formula, symmetry, case, method, calculated band-gap energy [eV]
HgPb2S3, C2/m, -, GLLB-SC, 1.2
ordered WS1.5Te0.5, Imm2, -, HSE06 hybrid DFT, 0.6
CdBaH2O2F2, Pm, -, LC-ωPBE, 10.5
SrRbCO3F, P-6m2, -, HSE06 hybrid DFT, 6.0
Zn6Te5S, Cm, (001) in-plane biaxial strain of +2%, HSE06+D3(BJ), 1.2
IrRuW2, I4/mmm, -, DFT-LDA, 0.0
Hf3CP2, Immm, -, r2SCAN meta-GGA, 0.0
SiBr2Cl, C2/m, 1.5 GPa, HSE06+D3, 5.4
Cd3ZnSe4, R3m, at 4 GPa, HSEsol, 1.6
Pt3Ti2Ca, P4/mmm, -, DFT-LDA, 0.0
ordered Mg0.5Zn0.5Se, P3m1, 3 GPa, HSE06 hybrid DFT, 3.0
ordered AlSe0.25S0.75, Cm, -, HSE06+D3(BJ), 1.9
Al2CdZnI8, P1, -, DD-r2SCANH, 4.1
Cu2BeSiS4, I-42m, "(100)-plane biaxial strain: +3%, cell clamped out of plane", HSE03, 2.4
InSiCN, P3m1, -, WC, 1.5
Al2GaPAs2, P3m1, "(0001)-plane biaxial strain: +2.4%, cell clamped out of plane", ωB97X, 6.2